First-principles data

[r²SCAN] orthorhombic MgBaO₂ (space group Cmcm), 600 K: cubic forces at classical thermal displacements percent of harmonic = 25, four phonon percent of heat carrying phonons scattering = 25, tunnelling percent of conductivity = 13
[r²SCAN+rVV10] PbS (space group P63mc): highest phonon frequency = 250 cm-1, mean phonon frequency = 114 cm-1, Debye temperature of the mean phonon frequency = 218 K, widest phonon gap = 0 cm-1, zero point energy = 21.2 meV/atom, isochoric specific heat at 298 K = 0.202 J/(g K) [experimental value: PbS (cubic NaCl, Fm-3m): Debye temperature = 225 K (calorimetric, three-dimensional Debye fit, 50 K to room temperature)]
[r²SCAN] La6CrGe2S14 (space group P1): rms displacement along one axis at 0 K (La) = 0.037 Å, rms displacement along one axis at 0 K (Cr) = 0.051 Å, rms displacement along one axis at 0 K (Ge) = 0.040 Å, rms displacement along one axis at 0 K (S) = 0.053 Å
[r²SCAN] orthorhombic WY₃B₇ (space group Cmcm): highest mode slope = 5.1 cm-1/GPa, highest mode Gruneisen parameter = 1.17, least Gruneisen parameter of modes from 50 cm-1 = 0.62, bulk modulus = 177 GPa